Au2O3 (space group Fdd2), (010) surface, 6.5 Å film by DFT (PBE) => EA 6.4 eV
wurtzite CdTe(10-10) slab (space group P63mc, #186), thickness t = 8.1 Å by PW91 => EA 4.0 eV; vs experimental value: CdTe (F-43m): electron affinity = 4.5 eV (300 K)
TiSiN2O(010) slab (space group Cc, #9), thickness t = 5.8 Å by TPSS => EA 3.2 eV
gallium nitride (GaN), slab model of the (10-10) surface, film thickness ~14 Å by HSE06@PBE => EA 3.7 eV